DFT results

r2SCAN predicts that the Ge_Sc defect in ScAl (Pm3̄m, #221) (rich limits from the elemental reference phases or the onset of spontaneous vacancy formation, neglecting secondary compound phases) (remark: not checked against measurements) has a solution energy of Ge under Sc-rich conditions, relative to bulk Ge of 1.57 eV and a solution energy of Ge under Al-rich conditions, relative to bulk Ge of 0.59 eV.
RPBE on r2SCAN geometries gives the Ga_Ta defect in TaN (P6̄m2, #187) (remark: not checked against measurements) a solution energy of Ga relative to bulk Ga and bulk Ta of 3.79 eV.
r2SCAN+rVV10 on rescaled r2SCAN geometries predicts that the Nᵢ defect in Os (P6₃/mmc, #194) (lowest-energy site, N coordinated by 4 Os, N from NH₃ with H₂ released) (remark: the same calculation in r2SCAN missed its lab check on heats of solution) has an E_sol (no ZPE) of 4.20 eV and an E_sol incl. r2SCAN ZPE of 3.83 eV.
r2SCAN+rVV10 on r2SCAN geometries predicts that an excess Fe atom in non-crystalline Si₃N₄ (charge state +3, EF at midgap, averaged over the lowest-energy site of each cell) (remark: not checked against measurements; a learned potential made the glass; charge or spin leaves the guest in some cells; the guest binds to a flaw of the glass in some cells) has an E_sol (ref. bulk Fe) of 4.01 eV and an E_sol vs. isolated Fe atom of -0.87 eV.
r2SCAN+rVV10 on r2SCAN geometries predicts that an extra W atom in borosilicate glass with four B to 15 Si (charge +2, Fermi level at mid-gap, mean over cells' lowest sites) (remark: not checked against measurements; the glass is a bond-switching model) has an E_sol (ref. bulk W) of 7.33 eV and an E_sol vs. isolated W atom of -1.03 eV.
PBEsol on r2SCAN geometries predicts that an excess Mg atom in non-crystalline W₂N (relaxed from the largest voids, site-averaged) (remark: not checked against measurements; a learned potential made the glass; the glass settled further at some sites; an estimate, as the glass settled further at some sites) has an E_sol (ref. bulk Mg) of -0.26 eV.
HSE06 on r2SCAN geometries predicts that an excess Rh atom in non-crystalline GeSe₂ (charge state -1, EF at midgap, averaged over the lowest-energy site of each cell) (remark: not checked against measurements; a learned potential made the glass; the guest binds to a flaw of the glass in some cells) has an E_sol vs. isolated Rh atom of -5.34 eV.
r2SCAN predicts that the Mg_Ir defect in IrSi (Pnma, #62) (remark: not checked against measurements) has a solution energy of Mg relative to bulk Mg and bulk Ir of 0.70 eV.
optB86b-vdW on r2SCAN geometries gives the Ir_Mo defect in MoP (P6̄m2, #187) (rich limits from the elemental reference phases or the onset of spontaneous vacancy formation, neglecting secondary compound phases) (remark: not checked against measurements) a solution energy of Ir under Mo-rich conditions, relative to bulk Ir of 1.75 eV and a solution energy of Ir under P-rich conditions, relative to bulk Ir of 0.37 eV.
RPBE on r2SCAN geometries gives the Ni_V defect in VN (P6̄m2, #187) (remark: not checked against measurements) a solution energy of Ni relative to bulk Ni and bulk V of 3.73 eV.
r2SCAN gives the Ni_C defect in Ti₂CN (I4₁/amd, #141) (ordered alloy) (remark: not checked against measurements) a defect formation energy of dissolved Ni, carbon chemical potential from diamond, Ni from its bulk of 3.78 eV.
RPBE on r2SCAN geometries predicts that an excess Bi atom in non-crystalline Ir₄₅Ta₅₅ (relaxed from the largest voids, site-averaged) (remark: not checked against measurements; a learned potential made the glass) has an E_sol (ref. bulk Bi) of 2.31 eV and an E_sol at the TS of the minimum-barrier hop (vs. bulk Bi) of 3.87 eV.
PBEsol on r2SCAN geometries predicts that the Mg_Zr defect in ZrB₂ (P6/mmm, #191) (remark: not checked against measurements; may not be converged with the cell's size) has a solution energy of Mg relative to bulk Mg and bulk Zr of 2.95 eV.
RPBE on r2SCAN geometries predicts that the Osᵢ defect in ZrSi₂ (Cmcm, #63) (remark: not checked against measurements) has a dissolution energy of Os, referenced to bulk Os of -0.21 eV.
r2SCAN gives the Pd_Si defect in Ni₃Si (Pm3̄m, #221) (rich limits from the elemental reference phases or the onset of spontaneous vacancy formation, neglecting secondary compound phases) (remark: not checked against measurements) a solution energy of Pd under Ni-rich conditions, relative to bulk Pd of 1.26 eV and a solution energy of Pd under Si-rich conditions, relative to bulk Pd of 3.00 eV.
r2SCAN gives the Pt_Al defect in Ni₂Al₃ (P3̄m1, #164) (most favorable crystallographically distinct site, rich conditions limited only by the pure elements or spontaneous vacancies, no other intermetallics or compounds included) (remark: not checked against measurements) a solution energy of Pt under Ni-rich conditions, relative to bulk Pt of -0.50 eV and a solution energy of Pt under Al-rich conditions, relative to bulk Pt of 0.57 eV.